{"formula": "non-crystalline In–Ga–Zn oxide with [In]:[Ga]:[Zn] = 3:1:2", "case": "In atom (bonded to 5 O at 2.08 to 2.25 Å), defect-free, quenched sample 1", "xc": "HSE06 on r2SCAN geometries", "remark": "such values missed their lab check, which had only other elements; a learned potential made the glass", "quadrupole coupling C_Q of ¹¹⁵In [MHz]": -141}
{"formula": "amorphous In-Ga-Zn oxide (In:Ga:Zn = 5:1:6)", "case": "In atom (bonded to 5 O at 2.08 to 2.17 Å), defect-free, quenched sample 4", "xc": "r2SCAN with semicore states", "remark": "such values missed their lab check, which had only other elements; a learned potential made the glass", "quadrupole coupling C_Q of ¹¹⁵In [MHz]": 133}
{"formula": "amorphous In2O3", "case": "In atom (bonded to 5 O at 2.08 to 2.24 Å), defect-free, quenched sample 1", "xc": "HSE06 on r2SCAN geometries", "remark": "such values missed their lab check, which had only other elements; a learned potential made the glass; the sign means little, as η is near 1", "quadrupole coupling C_Q of ¹¹⁵In [MHz]": -285}
{"formula": "non-crystalline In–Ga–Zn oxide with [In]:[Ga]:[Zn] = 2:1:2", "case": "In atom (bonded to 5 O and 1 H; to 6 O without the defect; 2.24 Å from the defect) at an O vacancy holding one H (charge +1; as H on metal; the missing O was bonded to 2 In and 2 Zn; nearest metals Zn at 1.8 Å, Zn at 1.9 Å, In at 2.2 Å, In at 2.6 Å and Ga at 3.4 Å)", "xc": "r²SCAN", "remark": "such values missed their lab check, which had only other elements; a learned potential made the glass", "quadrupole coupling C_Q of ¹¹⁵In [MHz]": -202, "field-gradient asymmetry η": 0.79}
{"formula": "amorphous InGaZnO4 (cooled at 270 K/ps)", "case": "In atom (neighbours O at 2.10, 2.13, 2.19, 2.26 and 2.55 Å; H at 1.78 Å; nearest metal Ga at 3.01 Å; 1.78 Å from the defect) at an O vacancy holding two H (charge 0; as two H on metals; the missing O was bonded to 2 In and 1 Ga; nearest metals Ga at 1.8 Å, In at 2.3 Å, Zn at 2.8 Å, In at 2.9 Å and Zn at 3.5 Å)", "xc": "LAK on r2SCAN geometries", "remark": "such values missed their lab check, which had only other elements; a learned potential made the glass; includes a lasting rearrangement of the glass", "quadrupole coupling C_Q of ¹¹⁵In [MHz]": 353, "field-gradient asymmetry η": 0.86}
{"formula": "non-crystalline In–Ga–Zn oxide with [In]:[Ga]:[Zn] = 4:1:1", "case": "In atom (bonded to 5 O at 2.10 to 2.13 Å), defect-free, quenched sample 2", "xc": "LAK on r2SCAN geometries", "remark": "such values missed their lab check, which had only other elements; a learned potential made the glass", "quadrupole coupling C_Q of ¹¹⁵In [MHz]": -139}
{"formula": "amorphous indium gallium oxide with an atomic In:Ga ratio of 2:1", "case": "In atom (bonded to 5 O at 2.03 to 2.16 Å), defect-free, quenched sample 2", "xc": "LAK on r2SCAN geometries", "remark": "such values missed their lab check, which had only other elements; a learned potential made the glass", "quadrupole coupling C_Q of ¹¹⁵In [MHz]": 284}
{"formula": "amorphous indium zinc oxide with an atomic In:Zn ratio of 1:1", "case": "In atom (bonded to 5 O at 2.04 to 2.33 Å), defect-free, quenched sample 2", "xc": "r²SCAN", "remark": "such values missed their lab check, which had only other elements; a learned potential made the glass; the sign means little, as η is near 1", "quadrupole coupling C_Q of ¹¹⁵In [MHz]": -276, "field-gradient asymmetry η": 0.99}
{"formula": "non-crystalline In–Ga–Zn oxide with [In]:[Ga]:[Zn] = 2:2:1", "case": "In atom (bonded to 5 O; 3.66 Å from the defect) at interstitial H (charge +1; as a hydroxyl; nearest metals Zn at 2.3 Å, Zn at 2.5 Å, In at 2.7 Å, Ga at 2.9 Å and Ga at 3.0 Å)", "xc": "LAK on r2SCAN geometries", "remark": "such values missed their lab check, which had only other elements; a learned potential made the glass; includes a lasting rearrangement of the glass", "quadrupole coupling C_Q of ¹¹⁵In [MHz]": 329}
{"formula": "amorphous In-Ga-Zn oxide (In:Ga:Zn = 3:1:1)", "case": "In atom (bonded to 5 O; to 6 O without the defect; 3.55 Å from the defect) at an O vacancy holding two H (charge +2; as one H on metal and a hydroxyl; the missing O was bonded to 1 In and 3 Zn; nearest metals In at 2.0 Å, Zn at 2.1 Å, Zn at 2.3 Å, Zn at 2.8 Å and Zn at 3.1 Å)", "xc": "HSE06 on r2SCAN geometries", "remark": "such values missed their lab check, which had only other elements; a learned potential made the glass", "quadrupole coupling C_Q of ¹¹⁵In [MHz]": 274}
{"formula": "amorphous indium zinc oxide with an atomic In:Zn ratio of 5:1", "case": "In atom (bonded to 5 O at 1.99 to 2.28 Å), defect-free, quenched sample 1", "xc": "r2SCAN with semicore states", "remark": "such values missed their lab check, which had only other elements; a learned potential made the glass; the sign means little, as η is near 1", "quadrupole coupling C_Q of ¹¹⁵In [MHz]": 317}
{"formula": "non-crystalline In–Ga–Zn oxide with [In]:[Ga]:[Zn] = 2:1:1", "case": "In atom (bonded to 6 O; 3.50 Å from the defect) at an O vacancy holding one H (charge +1; as H on metal; the missing O was bonded to 1 In, 1 Ga and 2 Zn; nearest metals In at 1.9 Å, Zn at 2.0 Å, Zn at 2.1 Å, Ga at 2.2 Å and Ga at 3.6 Å)", "xc": "LAK on r2SCAN geometries", "remark": "such values missed their lab check, which had only other elements; a learned potential made the glass", "quadrupole coupling C_Q of ¹¹⁵In [MHz]": -342}
{"formula": "amorphous indium gallium oxide with an atomic In:Ga ratio of 3:1", "case": "In atom (bonded to 6 O; 3.36 Å from the defect) at interstitial H (charge -1; as H on metal; nearest metals In at 1.9 Å, In at 2.0 Å, In at 3.2 Å, In at 3.4 Å and In at 3.5 Å)", "xc": "HSE06 on r2SCAN geometries", "remark": "such values missed their lab check, which had only other elements; a learned potential made the glass; usually not the lowest form at this charge", "quadrupole coupling C_Q of ¹¹⁵In [MHz]": 321}
{"formula": "non-crystalline In–Ga–Zn oxide with [In]:[Ga]:[Zn] = 1:1:2", "case": "In atom (bonded to 6 O; 3.88 Å from the defect) at interstitial H (charge -1; as a hydroxyl; nearest metals Zn at 2.3 Å, Zn at 2.5 Å, Zn at 2.6 Å, In at 2.9 Å and Zn at 2.9 Å)", "xc": "HSE06 on r2SCAN geometries", "remark": "such values missed their lab check, which had only other elements; a learned potential made the glass; it may ionize in a larger cell; metals trap two of the electrons, and in HSE06 such forms are almost never as stable as charge +1; includes a lasting rearrangement of the glass", "quadrupole coupling C_Q of ¹¹⁵In [MHz]": -189}
{"formula": "amorphous In-Ga-Zn oxide (In:Ga:Zn = 10:1:1)", "case": "In atom (bonded to 4 O at 1.98 to 2.09 Å), defect-free, quenched sample 3", "xc": "HSE06 on r2SCAN geometries", "remark": "such values missed their lab check, which had only other elements; a learned potential made the glass", "quadrupole coupling C_Q of ¹¹⁵In [MHz]": -294}
{"formula": "amorphous In-Ga oxide (In:Ga = 1:1)", "case": "In atom (bonded to 5 O; 3.72 Å from the defect) at interstitial H (charge -1; as H on metal; nearest metals Ga at 1.7 Å, In at 2.0 Å, Ga at 2.7 Å, In at 3.3 Å and In at 3.3 Å)", "xc": "HSE06 on r2SCAN geometries", "remark": "such values missed their lab check, which had only other elements; a learned potential made the glass; usually not the lowest form at this charge", "quadrupole coupling C_Q of ¹¹⁵In [MHz]": 257}
{"formula": "amorphous In-Zn oxide (In:Zn = 1:2)", "case": "In atom (bonded to 6 O; 3.65 Å from the defect) at interstitial H (charge -1; as H on metal; nearest metals In at 1.9 Å, In at 1.9 Å, In at 3.1 Å, Zn at 3.1 Å and Zn at 3.2 Å)", "xc": "HSE06 on r2SCAN geometries", "remark": "such values missed their lab check, which had only other elements; a learned potential made the glass; usually not the lowest form at this charge; the sign means little, as η is near 1", "quadrupole coupling C_Q of ¹¹⁵In [MHz]": 111}
{"formula": "amorphous indium zinc oxide with an atomic In:Zn ratio of 2:1", "case": "In atom (bonded to 5 O; 3.99 Å from the defect) at interstitial H (charge -1; as a hydroxyl; nearest metals Zn at 2.2 Å, In at 2.6 Å, Zn at 2.9 Å, In at 3.1 Å and In at 3.1 Å)", "xc": "HSE06 on r2SCAN geometries", "remark": "such values missed their lab check, which had only other elements; a learned potential made the glass; the structure isn't a minimum in HSE06; it may ionize in a larger cell; metals trap two of the electrons, and in HSE06 such forms are almost never as stable as charge +1; includes a lasting rearrangement of the glass", "quadrupole coupling C_Q of ¹¹⁵In [MHz]": 196}
{"formula": "amorphous In-Ga-Zn oxide (In:Ga:Zn = 3:2:1)", "case": "In atom (bonded to 5 O; 3.44 Å from the defect) at an O vacancy holding one H (charge +1; as H on metal; the missing O was bonded to 2 In, 1 Ga and 1 Zn; nearest metals Ga at 1.9 Å, Zn at 2.5 Å, In at 2.7 Å, In at 3.1 Å and In at 3.6 Å)", "xc": "LAK on r2SCAN geometries", "remark": "such values missed their lab check, which had only other elements; a learned potential made the glass", "quadrupole coupling C_Q of ¹¹⁵In [MHz]": 160}